Calculated properties

According to r2SCAN meta-GGA, RuV on amorphous Al2O3 (remark: a learned potential made the glass; this method failed a lab check: effective work function on HfO₂) has a metal gate effective work function of 4.182 eV. According to r2SCAN meta-GGA, the AgSr/a-Al₂O₃ interface (remark: a learned potential made the glass; this method failed a lab check: effective work function on HfO₂) has a metal gate effective work function of 3.316 eV. At the r2SCAN meta-GGA level, the crystalline MoC/a-Al₂O₃ interface, interfacial oxygen 4.5 nm⁻² (remark: a learned potential made the glass; this method failed its lab check) shows a metal gate effective work function of 4.484 eV. At the r2SCAN meta-GGA level, PdTi on amorphous HfO2 (remark: a learned potential made the glass; this method failed a lab check: effective work function on HfO₂) shows a metal gate effective work function of 3.776 eV. At the r2SCAN meta-GGA level, the crystalline HfTaN₂/a-ZrO₂ interface (remark: a learned potential made the glass; this method failed its lab check) shows a metal gate effective work function of 4.005 eV. According to r2SCAN meta-GGA, the BiPt/a-Al₂O₃ interface (remark: a learned potential made the glass; this method failed a lab check: effective work function on HfO₂) has a metal gate effective work function of 4.150 eV. At the r2SCAN meta-GGA level, the crystalline Nb₃TaC₄/a-HfO₂ interface (remark: a learned potential made the glass; this method failed its lab check) shows a metal gate effective work function of 4.125 eV. According to r2SCAN meta-GGA, the IrSi₃/a-Al₂O₃ interface (remark: a learned potential made the glass; this method failed a lab check: effective work function on HfO₂) has a metal gate effective work function of 4.128 eV. According to r2SCAN meta-GGA, the Ba₃Tl/a-ZrO₂ interface (remark: a learned potential made the glass; this method failed a lab check: effective work function on HfO₂) has a metal gate effective work function of 3.526 eV. According to r2SCAN meta-GGA, the crystalline Cu₃Pt/a-ZrO₂ interface, interfacial oxygen 7 nm⁻² (remark: a learned potential made the glass; this method failed its lab check) has a metal gate effective work function of 5.774 eV. At the r2SCAN meta-GGA level, the crystalline Ir₃Ta/a-ZrO₂ interface, interfacial oxygen 2 nm⁻² (remark: a learned potential made the glass; this method failed its lab check) shows a metal gate effective work function of 4.834 eV. At the r2SCAN meta-GGA level, crystalline Zr3MoN4 on amorphous HfO2 with 2 O/nm² between them (remark: a learned potential made the glass; this method failed its lab check) shows a metal gate effective work function of 3.984 eV. At the r2SCAN meta-GGA level, crystalline NbVN2 on amorphous HfSiO4 with 4.5 O/nm² between them (remark: a learned potential made the glass; this method failed its lab check) shows a metal gate effective work function of 5.679 eV. According to r2SCAN meta-GGA, crystalline Al3Ag on amorphous ZrO2 (remark: a learned potential made the glass; this method failed its lab check) has a metal gate effective work function of 3.555 eV. At the r2SCAN meta-GGA level, the largely disordered Lu/a-HfO₂ interface, interfacial oxygen 7 nm⁻² (remark: a learned potential made the glass; this method failed its lab check) shows a metal gate effective work function of 3.371 eV. At the r2SCAN meta-GGA level, largely disordered Al3Sr on amorphous ZrO2 with 2 O/nm² between them (remark: a learned potential made the glass; this method failed its lab check) shows a metal gate effective work function of 3.396 eV.